[r²SCAN] BeZn4S5 (I-4m2), Cu_{Zn} (site 2 of 2), substitution level 1/20: computed maximum gap around the Fermi energy = 2.707 eV, computed HOMO-LUMO gap = 0.070 eV
[r2SCAN+rVV10] MgHgO2 (R-3m), Bi substituting for Hg, 1 in 13: computed maximum gap around the Fermi energy = 1.017 eV, computed HOMO-LUMO gap = 0.343 eV
[HISS] SnGe3Si3 (Cm): computed maximum gap around the Fermi energy = 0.654 eV, computed HOMO-LUMO gap = 0.654 eV
[HSE06+D3(BJ)] Sc2BiSbTe6 (P1), Ti substituting for Sc (site 2 of 2), 1 in 6: computed maximum gap around the Fermi energy = 0.894 eV, computed HOMO-LUMO gap = 0.894 eV, net μ_spin per cell = 1 Bohr magnetons, maximum local spin moment = 0.972 Bohr magnetons